{"compound": "InP (F-43m) at a substitutional S doping level of 7.3×10²⁰ cm⁻³ (P-site dopant fraction x = 3.7%)", "system": "regular array of uncharged dopant atoms, r2SCAN+rVV10-optimized cell of the undoped host, spin-orbit effects omitted", "method": "HSE06 on r²SCAN geometries", "remark": "this method missed its lab check; the sampled k-points may miss some valleys", "optical bandgap increase of the undoped host with as many excess electrons in a homogeneous neutralizing background [eV]": 1.085, "optical mass of the pristine host at the same free-electron density with compensating jellium [m0]": 0.271, "unscreened ħω_p (undoped host, same electron count, jellium background) [eV]": 1.92}
{"compound": "heavily Si-doped GaN (P6₃mc) at a doping level of 6.1×10²⁰ cm⁻³ (1.39% of Ga replaced)", "system": "neutral dopants on a regular lattice, r2SCAN cell of the dopant-free crystal, SOC off", "method": "LAK on r²SCAN geometries", "remark": "the same calculation in HSE06 missed its lab check", "band-filling shift of the absorption edge for as many electrons in the rigid bands of the dopant-free host [eV]": 1.049, "m*e,opt of the undoped host in the RBA at matched carrier density [m0]": 0.373, "unscreened plasma frequency ħω_p (rigid-band model of the undoped host, same electron density) [eV]": 1.50}
{"compound": "β-Ga2O3 (C2/m) with Sn on 8.33% of the Ga sites (3.2×10²¹ cm⁻³)", "system": "periodic array of neutral dopants, site beside 6 O, at the undoped r2SCAN lattice, site symmetry m, no spin-orbit coupling", "method": "HSE06 on r²SCAN geometries", "remark": "this method missed its lab check", "band-filling shift of the absorption edge for as many electrons in the rigid bands of the dopant-free host [eV]": 1.958, "m*e,opt of the undoped host in the RBA at matched carrier density [m0]": 0.564, "unscreened plasma frequency ħω_p (rigid-band model of the undoped host, same electron density) [eV]": 2.78}
{"compound": "indium-doped germanium (Fd-3m) with a substitutional dopant concentration of 8.1×10²⁰ cm⁻³ (1.85 at.%)", "system": "neutral dopants arranged periodically, fixed undoped r2SCAN cell, without spin-orbit interaction, Ec evaluated at L", "method": "TASK on r²SCAN geometries", "remark": "the same calculation in HSE06 missed its lab check", "shift of the absorption edge to higher energy [eV]": 0.608, "m*_opt (holes) [m0]": 0.276, "unscreened plasma frequency [eV]": 2.01}
{"compound": "Ge (Fd-3m) substitutionally doped with 1.4×10²¹ cm⁻³ Tl (3.12 at.%)", "system": "neutral dopants arranged periodically, fixed undoped r2SCAN cell, without spin-orbit interaction, Ec evaluated at L", "method": "TASK on r²SCAN geometries", "remark": "the same calculation in HSE06 missed its lab check", "ΔEBM (pristine host, rigid-band model, equal hole density) [eV]": 0.974, "plasma effective mass of holes (undoped host, rigid bands, same carrier density) [m0]": 0.297, "bare plasma frequency ωp of the pristine host under rigid-band p-type doping to the same carrier density [eV]": 2.52}
{"compound": "GaAs (F-43m) at a substitutional Sn doping level of 6.9×10²⁰ cm⁻³ (Ga-site dopant fraction x = 3.12%)", "system": "neutral dopants on a regular lattice, r2SCAN cell of the dopant-free crystal, SOC off", "method": "LAK on r²SCAN geometries", "remark": "the same calculation in HSE06 missed its lab check", "band-filling shift of the absorption edge for as many electrons in the rigid bands of the dopant-free host [eV]": 0.644, "m*e,opt of the undoped host in the RBA at matched carrier density [m0]": 0.212, "unscreened plasma frequency ħω_p (rigid-band model of the undoped host, same electron density) [eV]": 2.11}
{"compound": "SnO2 (P42/mnm) with W on 2.08% of the Sn sites (5.7×10²⁰ cm⁻³)", "system": "periodic array of neutral dopants, at the undoped r2SCAN lattice, no spin-orbit coupling", "method": "TASK on r²SCAN geometries", "remark": "the same calculation in HSE06 missed its lab check; dopant states pin the Fermi level, so the carrier count is an estimate", "band-filling shift of the absorption edge for as many electrons in the rigid bands of the dopant-free host [eV]": 0.834, "m*e,opt of the undoped host in the RBA at matched carrier density [m0]": 0.344, "unscreened plasma frequency ħω_p (rigid-band model of the undoped host, same electron density) [eV]": 1.35}
{"compound": "P-substituted SnO2 (P42/mnm, Sn-site dopant fraction x = 4.17%, N_P = 1.1×10²¹ cm⁻³)", "system": "neutral dopants on a regular lattice, r2SCAN cell of the dopant-free crystal, SOC off", "method": "HSE06 on r²SCAN geometries", "remark": "this method missed its lab check", "band-filling shift of the absorption edge for as many electrons in the rigid bands of the dopant-free host [eV]": 1.510, "m*e,opt of the undoped host in the RBA at matched carrier density [m0]": 0.386, "unscreened plasma frequency ħω_p (rigid-band model of the undoped host, same electron density) [eV]": 2.03}
{"compound": "monoclinic β-Ga2O3 (C2/m) with 2.5% of the Ga atoms replaced by Sn (9.5×10²⁰ cm⁻³)", "system": "ordered neutral dopants, site CN = 6 (O neighbors), undoped-host lattice (r2SCAN), w/o SOC", "method": "HSE06 on r²SCAN geometries", "remark": "this method missed its lab check", "band-filling shift of the absorption edge for as many electrons in the rigid bands of the dopant-free host [eV]": 1.058, "m*e,opt of the undoped host in the RBA at matched carrier density [m0]": 0.413, "unscreened plasma frequency ħω_p (rigid-band model of the undoped host, same electron density) [eV]": 1.78}
{"compound": "InGaZnO4 (R3m) with Ta on 25% of the In sites (3.1×10²¹ cm⁻³)", "system": "crystal with Ga and Zn in separate layers, periodic array of neutral dopants, at the undoped r2SCAN lattice, no spin-orbit coupling", "method": "HSE06 on r²SCAN geometries", "remark": "this method missed its lab check", "band-filling shift of the absorption edge for as many electrons in the rigid bands of the dopant-free host [eV]": 2.012, "m*e,opt of the undoped host in the RBA at matched carrier density [m0]": 0.637, "unscreened plasma frequency ħω_p (rigid-band model of the undoped host, same electron density) [eV]": 2.58}
{"compound": "InAs (F-43m) at a substitutional Zn doping level of 2.8×10²⁰ cm⁻³ (In-site dopant fraction x = 1.56%)", "system": "regular array of uncharged dopant atoms, r2SCAN+rVV10-optimized cell of the undoped host, spin-orbit effects omitted", "method": "r2SCAN", "remark": "the same calculation in HSE06 missed its lab check", "ΔEBM (pristine host, rigid-band model, equal hole density) [eV]": 0.247, "plasma effective mass of holes (undoped host, rigid bands, same carrier density) [m0]": 0.468, "bare plasma frequency ωp of the pristine host under rigid-band p-type doping to the same carrier density [eV]": 0.904}
{"compound": "Ti-substituted R3m InGaZnO4 (Zn-site fraction 6.25%, dopant density 7.7×10²⁰ cm⁻³)", "system": "non-SOC calculation, crystal with distinct Ga and Zn layers, ordered array of charge-neutral dopants, undoped lattice constants from r2SCAN", "method": "LAK on r²SCAN geometries", "remark": "the same calculation in HSE06 missed its lab check", "band-filling shift of the absorption edge for as many electrons in the rigid bands of the dopant-free host [eV]": 1.409, "m*e,opt of the undoped host in the RBA at matched carrier density [m0]": 0.497, "unscreened plasma frequency ħω_p (rigid-band model of the undoped host, same electron density) [eV]": 2.06}
{"compound": "InAs (F-43m) with Be on 3.7% of the In sites (6.6×10²⁰ cm⁻³)", "system": "periodic array of neutral dopants, at the undoped r2SCAN+rVV10 lattice, no spin-orbit coupling", "method": "TASK on r²SCAN geometries", "remark": "the same calculation in HSE06 missed its lab check", "shift of the absorption edge to higher energy [eV]": 0.436, "m*_opt (holes) [m0]": 0.478, "unscreened plasma frequency [eV]": 1.38}
{"compound": "InAs (F-43m) with a substitutional beryllium concentration of 1.1×10²¹ cm⁻³ (6.25% of the indium sublattice)", "system": "regular array of uncharged dopant atoms, r2SCAN+rVV10-optimized cell of the undoped host, spin-orbit effects omitted", "method": "TASK on r²SCAN geometries", "remark": "the same calculation in HSE06 missed its lab check", "ΔEBM (pristine host, rigid-band model, equal hole density) [eV]": 0.574, "plasma effective mass of holes (undoped host, rigid bands, same carrier density) [m0]": 0.484, "bare plasma frequency ωp of the pristine host under rigid-band p-type doping to the same carrier density [eV]": 1.78}
{"compound": "ZnO (hexagonal, P63mc) with 2.78% Sb occupancy on the Zn site (1.2×10²¹ cm⁻³)", "system": "neutral dopant in a 3m configuration, repeated periodically, cell clamped at the dopant-free r2SCAN lattice, SO coupling ignored", "method": "LAK on r²SCAN geometries", "remark": "the same calculation in HSE06 missed its lab check; another form is close in energy, and other methods may prefer it", "band-filling shift of the absorption edge for as many electrons in the rigid bands of the dopant-free host [eV]": 1.319, "m*e,opt of the undoped host in the RBA at matched carrier density [m0]": 0.469, "unscreened plasma frequency ħω_p (rigid-band model of the undoped host, same electron density) [eV]": 1.86}
{"compound": "InGaZnO4 (space group R3m) doped with 3.1×10²¹ cm⁻³ F on 6.25% of the O sites", "system": "crystal with Ga and Zn in separate layers, periodic array of neutral dopants, site beside 1 Ga and 3 Zn, at the undoped r2SCAN lattice, site symmetry 3m, no spin-orbit coupling", "method": "r2SCAN", "remark": "the same calculation in HSE06 missed its lab check; another form is close in energy, and other methods may prefer it", "band-filling shift of the absorption edge for as many electrons in the rigid bands of the dopant-free host [eV]": 1.984, "m*e,opt of the undoped host in the RBA at matched carrier density [m0]": 0.659, "unscreened plasma frequency ħω_p (rigid-band model of the undoped host, same electron density) [eV]": 2.53}
{"compound": "heavily zirconium-doped β-Ga2O3 (C2/m) with dopants occupying 8.33% of the gallium sites (3.2×10²¹ atoms/cm³)", "system": "ordered neutral dopants, site CN = 6 (O neighbors), undoped-host lattice (r2SCAN), w/o SOC", "method": "HSE06 on r²SCAN geometries", "remark": "this method missed its lab check", "band-filling shift of the absorption edge for as many electrons in the rigid bands of the dopant-free host [eV]": 1.958, "m*e,opt of the undoped host in the RBA at matched carrier density [m0]": 0.564, "unscreened plasma frequency ħω_p (rigid-band model of the undoped host, same electron density) [eV]": 2.78}
{"compound": "indium-doped germanium (Fd-3m) with a substitutional dopant concentration of 3.4×10²⁰ cm⁻³ (0.781 at.%)", "system": "neutral dopants arranged periodically, fixed undoped r2SCAN cell, without spin-orbit interaction, Ec evaluated at L", "method": "r2SCAN", "remark": "the same calculation in HSE06 missed its lab check", "shift of the absorption edge to higher energy in the dopant-free host with the same number of holes in jellium [eV]": 0.425, "hole optical effective mass (undoped host, same hole concentration, jellium background) [m0]": 0.267, "unscreened plasma energy of the pristine host with as many holes and a uniform compensating background charge [eV]": 1.33}
{"compound": "InAs (F-43m) with a substitutional germanium concentration of 1.1×10²¹ cm⁻³ (6.25% of the indium sublattice)", "system": "regular array of uncharged dopant atoms, r2SCAN+rVV10-optimized cell of the undoped host, spin-orbit effects omitted", "method": "LAK on r²SCAN geometries", "remark": "the same calculation in HSE06 missed its lab check; the sampled k-points may miss some valleys", "optical bandgap increase of the undoped host with as many excess electrons in a homogeneous neutralizing background [eV]": 1.411, "optical mass of the pristine host at the same free-electron density with compensating jellium [m0]": 0.270, "unscreened ħω_p (undoped host, same electron count, jellium background) [eV]": 2.38}
{"compound": "P42/mnm phase of SnO2 in which hydrogen substitutes for 1.56% of the oxygen atoms (8.6×10²⁰ dopants per cm³)", "system": "neutral dopants on a regular lattice, r2SCAN cell of the dopant-free crystal, SOC off", "method": "r2SCAN", "remark": "the same calculation in HSE06 missed its lab check", "band-filling shift of the absorption edge for as many electrons in the rigid bands of the dopant-free host [eV]": 1.279, "m*e,opt of the undoped host in the RBA at matched carrier density [m0]": 0.377, "unscreened plasma frequency ħω_p (rigid-band model of the undoped host, same electron density) [eV]": 1.78}
{"compound": "Ge (Fd-3m) with P on 1.85% of the Ge sites (8.1×10²⁰ cm⁻³)", "system": "periodic array of neutral dopants, at the undoped r2SCAN lattice, no spin-orbit coupling, conduction band edge taken at L", "method": "TASK on r²SCAN geometries", "remark": "the same calculation in HSE06 missed its lab check; the sampled k-points may miss some valleys", "optical bandgap increase of the undoped host with as many excess electrons in a homogeneous neutralizing background [eV]": 0.564, "optical mass of the pristine host at the same free-electron density with compensating jellium [m0]": 0.170, "unscreened ħω_p (undoped host, same electron count, jellium background) [eV]": 2.56}
{"compound": "antimony-doped germanium (Fd-3m) with a substitutional dopant concentration of 8.1×10²⁰ cm⁻³ (1.85 at.%)", "system": "neutral dopants arranged periodically, fixed undoped r2SCAN cell, without spin-orbit interaction, Ec evaluated at L", "method": "r2SCAN", "remark": "the same calculation in HSE06 missed its lab check", "band-filling shift of the absorption edge for as many electrons in the rigid bands of the dopant-free host [eV]": 0.525, "m*e,opt of the undoped host in the RBA at matched carrier density [m0]": 0.176, "unscreened plasma frequency ħω_p (rigid-band model of the undoped host, same electron density) [eV]": 2.52}
{"compound": "GaAs (F-43m) with a substitutional selenium concentration of 1.4×10²¹ cm⁻³ (6.25% of the arsenic sublattice)", "system": "neutral dopants on a regular lattice, r2SCAN cell of the dopant-free crystal, SOC off", "method": "TASK on r²SCAN geometries", "remark": "the same calculation in HSE06 missed its lab check", "band-filling shift of the absorption edge for as many electrons in the rigid bands of the dopant-free host [eV]": 0.910, "m*e,opt of the undoped host in the RBA at matched carrier density [m0]": 0.239, "unscreened plasma frequency ħω_p (rigid-band model of the undoped host, same electron density) [eV]": 2.82}
{"compound": "GaAs (F-43m) at a substitutional S doping level of 6.9×10²⁰ cm⁻³ (As-site dopant fraction x = 3.12%)", "system": "neutral dopants on a regular lattice, r2SCAN cell of the dopant-free crystal, SOC off", "method": "HSE06 on r²SCAN geometries", "remark": "this method missed its lab check", "band-filling shift of the absorption edge for as many electrons in the rigid bands of the dopant-free host [eV]": 0.795, "m*e,opt of the undoped host in the RBA at matched carrier density [m0]": 0.196, "unscreened plasma frequency ħω_p (rigid-band model of the undoped host, same electron density) [eV]": 2.20}
{"compound": "SnO2 (P42/mnm) with Sb on 4.17% of the Sn sites (1.1×10²¹ cm⁻³)", "system": "periodic array of neutral dopants, at the undoped r2SCAN lattice, no spin-orbit coupling", "method": "TASK on r²SCAN geometries", "remark": "the same calculation in HSE06 missed its lab check", "band-filling shift of the absorption edge for as many electrons in the rigid bands of the dopant-free host [eV]": 1.405, "m*e,opt of the undoped host in the RBA at matched carrier density [m0]": 0.414, "unscreened plasma frequency ħω_p (rigid-band model of the undoped host, same electron density) [eV]": 1.96}
{"compound": "InAs (F-43m) with Mg on 1.56% of the In sites (2.8×10²⁰ cm⁻³)", "system": "periodic array of neutral dopants, at the undoped r2SCAN+rVV10 lattice, no spin-orbit coupling", "method": "r2SCAN", "remark": "the same calculation in HSE06 missed its lab check", "shift of the absorption edge to higher energy [eV]": 0.279, "m*_opt (holes) [m0]": 0.479, "unscreened plasma frequency [eV]": 0.894}
{"compound": "Ge (Fd-3m) with As on 1.56% of the Ge sites (6.8×10²⁰ cm⁻³)", "system": "periodic array of neutral dopants, at the undoped r2SCAN lattice, no spin-orbit coupling, conduction band edge taken at L", "method": "TASK on r²SCAN geometries", "remark": "the same calculation in HSE06 missed its lab check", "band-filling shift of the absorption edge for as many electrons in the rigid bands of the dopant-free host [eV]": 0.540, "m*e,opt of the undoped host in the RBA at matched carrier density [m0]": 0.166, "unscreened plasma frequency ħω_p (rigid-band model of the undoped host, same electron density) [eV]": 2.38}
{"compound": "thallium-doped germanium (Fd-3m) with a substitutional dopant concentration of 6.8×10²⁰ cm⁻³ (1.56 at.%)", "system": "neutral dopants arranged periodically, fixed undoped r2SCAN cell, without spin-orbit interaction, Ec evaluated at L", "method": "LAK on r²SCAN geometries", "remark": "the same calculation in HSE06 missed its lab check", "shift of the absorption edge to higher energy [eV]": 0.432, "m*_opt (holes) [m0]": 0.299, "unscreened plasma frequency [eV]": 1.77}
{"compound": "GaAs (F-43m) at a substitutional Si doping level of 3.4×10²⁰ cm⁻³ (Ga-site dopant fraction x = 1.56%)", "system": "neutral dopants on a regular lattice, r2SCAN cell of the dopant-free crystal, SOC off", "method": "r2SCAN", "remark": "the same calculation in HSE06 missed its lab check", "band-filling shift of the absorption edge for as many electrons in the rigid bands of the dopant-free host [eV]": 0.667, "m*e,opt of the undoped host in the RBA at matched carrier density [m0]": 0.176, "unscreened plasma frequency ħω_p (rigid-band model of the undoped host, same electron density) [eV]": 1.64}
{"compound": "GaAs (F-43m) at a substitutional Mg doping level of 8.1×10²⁰ cm⁻³ (Ga-site dopant fraction x = 3.7%)", "system": "neutral dopants on a regular lattice, r2SCAN cell of the dopant-free crystal, SOC off", "method": "TASK on r²SCAN geometries", "remark": "the same calculation in HSE06 missed its lab check", "ΔEBM (pristine host, rigid-band model, equal hole density) [eV]": 0.465, "plasma effective mass of holes (undoped host, rigid bands, same carrier density) [m0]": 0.404, "bare plasma frequency ωp of the pristine host under rigid-band p-type doping to the same carrier density [eV]": 1.67}
{"compound": "GaN (P63mc) with Be on 6.25% of the Ga sites (2.7×10²¹ cm⁻³)", "system": "periodic array of neutral dopants, at the undoped r2SCAN lattice, no spin-orbit coupling", "method": "HSE06 on r²SCAN geometries", "remark": "this method missed its lab check", "ΔEBM (pristine host, rigid-band model, equal hole density) [eV]": 0.499, "plasma effective mass of holes (undoped host, rigid bands, same carrier density) [m0]": 1.36, "bare plasma frequency ωp of the pristine host under rigid-band p-type doping to the same carrier density [eV]": 1.67}